Formula & Space group & Case & Functional & Remark & Result \\
\hline
gas-phase oxidative-addition pathway from Ni(CO)$_3$ + HI to NiHI(CO)$_3$ & - & - & r2SCAN-D4//ωB97X-D3(BJ) & the same calculation in ωB97M-V missed its lab check on activation energies; one step's saddle wasn't found in DFT & enthalpy change at 298 K from the separated reactants to the singlet activated complex of step 2 of 2 7.6 kJ/mol \\
one excess Li atom in hydrogenated a-SiCN at 21 at.% H & - & q = +1, E$_F$ = E$_g$/2 above the VBM, average of the lowest-energy sites of all cells & HSE06 on r2SCAN geometries & not checked against measurements; the glass is a bond-switching model; the guest binds to a flaw of the glass in some cells; the glass settled further in some cells & formation energy with μ_Li set to the energy of an isolated Li atom -2.83 eV \\
gaseous AgS & - & name: silver monosulfide & ωB97M-V without VV10//ωB97X-D3(BJ) & not checked against measurements & orientationally averaged static electronic polarizability 7.81 Å^3 \\
intralayer W_i in freestanding 1L-WSe$_2$ (2H, biaxial strain ε = +4%) & - & - & r2SCAN+rVV10 & not checked against measurements & binding energy of the free neutral atom to the sheet (positive if bound) 5.08 eV \\
amorphous phase of In-Ga-Zn-O with 1:3:6 cation stoichiometry & - & O atom (bonded to 2 Ga and 1 Zn at 1.82 to 1.95 Å), pristine, quenched model 4 & r²SCAN & such values missed their lab check; a learned potential made the glass & ¹⁷O quadrupolar coupling constant C_Q 5.65 MHz; quadrupolar asymmetry parameter η$_Q$ 0.08 \\
anatase TiO$_2$ supercell of 8 formula units with 2 La substituting for Ti and 2 Cl for O & - & most favorable arrangement found, no external stress & HSE06 on r2SCAN+rVV10 geometries & the same calculation in r2SCAN+rVV10 missed its lab check; the rutile cell is probably only metastable; the rutile cell is partly reconstructed; the anatase cell is probably only metastable; the anatase cell is partly reconstructed; these methods wrongly put other TiO2 phases below rutile & E − E$_{rutile}$ -1.8 meV per formula unit \\
Ru$_2$Si & Pnma, no. 62 & V_Ru-V_Si divacancy & PBEsol + transition-state theory with r2SCAN vibrations & the same calculation in r2SCAN missed its lab check on diffusion in compounds; its lowest form is 2 × Ru vacancy plus Ru on Si's site; a lower path may exist & log₁₀ of the defect's own diffusivity parallel to c (cm²/s, not multiplied by defect concentration) at 300 °C -19.2 \\
hydroxylated (101) surface of α-cristobalite SiO$_2$ with 4.9 single silanol groups nm⁻² & - & etch step (*NH)3SiF + HF(g) + H2O(g) → (*NH)2SiF2 + *NH2 + H2O(g) (HF breaking the Si-N back bond, with H2O as the proton's relay; NH in place of three of the site's O neighbours), 1.63 nm² slab cell & ωB97M-V//r2SCAN+rVV10 & r2SCAN+rVV10 missed its lab check on barriers; a lower path may exist & activation energy from the adsorbed state 1.33 eV; transition-state energy vs. reactants at infinite separation 0.14 eV; reverse barrier from an intermediate 1.20 eV \\